Computed values

triclinic Co2Fe3V(PO4)6 (space group P1, no. 1) was studied in r2SCAN+U, where its per-atom electron population of the occupied Co(3d) states equals 7.1, its Co 3d-band center vs. VBM (occupied states) equals -2.53 eV, its per-atom electron population of the occupied Fe(3d) states equals 5.6, its Fe 3d-band center vs. VBM (occupied states) equals -5.76 eV, its per-atom electron population of the occupied V(3d) states equals 2.8 and its V 3d-band center vs. VBM (occupied states) equals -4.64 eV.
Within DFT (r2SCAN), hexagonal Y3Mg3IrCuZn (space group P-6, no. 174) is found to have a per-atom electron population of the occupied Zn(3d) states of 10 and an occupied Zn 3d band center relative to the Fermi level of -7.20 eV.
orthorhombic Fr2CdSe2 (space group Ibam, no. 72) was studied in r2SCAN+rVV10, where its per-atom electron population of the occupied Cd(4d) states equals 10, its Cd 4d-band center vs. VBM (occupied states) equals -7.61 eV, its per-atom electron population of the occupied Se(4p) states equals 5.3 and its Se 4p-band center vs. VBM (occupied states) equals -0.97 eV.
Within DFT (r2SCAN), monoclinic NiRh6Pd (space group C2/m, no. 12) is found to have a per-atom electron population of the occupied Ni(3d) states of 8.7, an occupied Ni 3d band center relative to the Fermi level of -2.22 eV, a per-atom electron population of the occupied Rh(4d) states of 8.2, an occupied Rh 4d band center relative to the Fermi level of -2.96 eV, a per-atom electron population of the occupied Pd(4d) states of 9.1 and an occupied Pd 4d band center relative to the Fermi level of -3.46 eV.